{"compound": "HfMnSr2S5", "space_group": "Cmc2_1", "system": "absolute temperature 300 K", "method": "r2SCAN", "lattice thermal conductivity within one 100 nm grain (a) [W/(m K)]": 2.0, "lattice thermal conductivity within one 100 nm grain (b) [W/(m K)]": 0.70, "lattice thermal conductivity within one 100 nm grain (c) [W/(m K)]": 0.62}